Compound, Symmetry, Functional, Result, experiment
orthorhombic Be2BO2(BO3), "Ima2, No. 46", r²SCAN, ρ 2.61 g/cc; cohesion energy 6.54 eV/atom, -
hexagonal Na3P, "P63/mmc, No. 194", r2SCAN+rVV10, ρ 1.82 g/cc; energy relative to competing phases -173 meV/atom; cohesion energy 2.20 eV/atom, "density = 1.74 g/cm³ (Na3As type, 298 K)"